## SiGe5N8 in Pm
LDA results
calculated widest gap near the Fermi level: 2.591 eV
calculated gap between filled and empty levels: 2.591 eV

## 15R-silicon carbide, neutral interstitial C, supercell size: 40 atoms
PBE results
largest shift of a host atom: 0.618 Å